Crystal, Space group, Functional, Result
CsVH2Br8, P-1, r2SCAN+rVV10, 4p orbital population per Br atom (occupied states) 5.3; DOS-weighted average of E − E_VBM over occupied Br 4p states -1.76 eV
BaNiN3, C2/m, r2SCAN meta-GGA, 5p orbital population per Ba atom (occupied states) 6.0; DOS-weighted average of E − E_VBM over occupied Ba 5p states -12.85 eV; 3d orbital population per Ni atom (occupied states) 8.4; DOS-weighted average of E − E_VBM over occupied Ni 3d states -2.73 eV; 2p orbital population per N atom (occupied states) 3.5; DOS-weighted average of E − E_VBM over occupied N 2p states -5.33 eV
langbeinite-type Rb2Cd2(SO4)3, -, r2SCAN meta-GGA, 2p orbital population per O atom (occupied states) 5.0; DOS-weighted average of E − E_VBM over occupied O 2p states -2.63 eV
Sc3Zr3In, No. 176, r2SCAN meta-GGA, 3d orbital population per Sc atom (occupied states) 1.8; E_F-referenced center of mass of the occupied Sc 3d partial DOS -1.11 eV; 4d orbital population per Zr atom (occupied states) 3.1; E_F-referenced center of mass of the occupied Zr 4d partial DOS -1.33 eV; 5s orbital population per In atom (occupied states) 1.2; E_F-referenced center of mass of the occupied In 5s partial DOS -6.01 eV